Simulation summary

When tetragonal Ba3 F2 Ga2 O5 in I4/mmm, no. 139 is calculated with HSE06, the calculated band gap E$_g$ is 3.29 eV.
When D024 TiNi$_3$ is calculated with r²SCAN, the calculated band gap E$_g$ is 0.00 eV.
We ran HSE06 with spin-orbit coupling on Zr3Pd4Sb4 in I-42m and found that its calculated band gap E$_g$ is 0.90 eV.
When Ca2NF in R-3m is calculated with r²SCAN, the calculated band gap E$_g$ is 2.47 eV.